Calculated properties

* (101) surface of α-cristobalite SiO₂ with 4.9 Q³ silanols/nm², band of the bend of OH bonded to Si (mixed with the bend of OH bonded to Ru and Si; the higher in wavenumber of 2 such; one mode per cell) at the reacting site after the step O-Ru(C5H5)* + H2O → O-Ru(OH)* + CpH (earlier: RuCp2 binds at O-H and loses Cp as CpH), 1.6 nm² cell: DFT-PBEsol (remark: such values missed their lab check in r2SCAN+rVV10; the product may have lower forms) harmonic vibrational frequency 939 1/cm